Computed values

Task: estimate the r2SCAN + T-matrix and Boltzmann transport result for Si on Se's site in zinc-blende ZnSe (F-43m) (neutral, 2 unpaired electrons, 1e20 defects/cm³) (remark: this method missed its lab check; leaves out scattering by the defect's spin or reorientation; rough, as its electronic state depends on the k-points).
Answer: lattice thermal conductivity κL at 200 K 12.2 W/(m K), lattice thermal conductivity κL at 400 K 7.23 W/(m K) and lattice thermal conductivity κL at 600 K 5.06 W/(m K)

Task: estimate the HSE06 (partly with r2SCAN force constants) + T-matrix and Boltzmann transport result for Mg on Si's site in zinc-blende GeSi (F-43m) (ordered model, neutral, 2 unpaired electrons, 1e20 defects/cm³) (remark: the same calculation in r2SCAN missed its lab check; leaves out scattering by the defect's spin or reorientation; the change in the bonds probably reaches beyond the atoms calculated; rough, as its electronic state depends on the k-points; the real, disordered material conducts heat much less well).
Answer: lattice thermal conductivity κL at 200 K 58.6 W/(m K), lattice thermal conductivity κL at 400 K 35.1 W/(m K) and lattice thermal conductivity κL at 600 K 26.9 W/(m K)